DFT results

At the r2SCAN meta-GGA level, Cd2CN2Br2 (C2/m, #12) shows a bulk modulus of 21 GPa. At the GGA-PBE level, ErIr2Si2 (P4/nmm) shows a bulk modulus of 184 GPa. Experiment gives PbO2 (P42/mnm) a bulk modulus of 175 GPa (rutile type). At the r2SCAN+rVV10 level, β-PbO2 (P42/mnm) shows a bulk modulus of 137 GPa. At the r2SCAN+rVV10 level, HgNa2Se2 (P3m1, #156) shows a bulk modulus of 32 GPa. At the r2SCAN+rVV10 level, BaPtAs (P-6m2) shows a bulk modulus of 78 GPa. At the r2SCAN meta-GGA level, Li2EuCd (Fm-3m) shows a bulk modulus of 24 GPa. According to r2SCAN+U, BeMn(BO3)2 (R-3) has a bulk modulus of 197 GPa. According to r2SCAN meta-GGA, InAu2Gd3 (P-3m1, #164) has a bulk modulus of 77 GPa. According to r2SCAN meta-GGA, Lu4Ba3O9 (R32, #155) has a bulk modulus of 118 GPa. At the r2SCAN meta-GGA level, Ta2CdBa3O9 (P-3m1, #164) shows a bulk modulus of 146 GPa. According to r2SCAN meta-GGA, LaNi3CuZn (P-6m2) has a bulk modulus of 129 GPa. At the r2SCAN meta-GGA level, PtIrCaB2 (F222, #22) shows a bulk modulus of 170 GPa.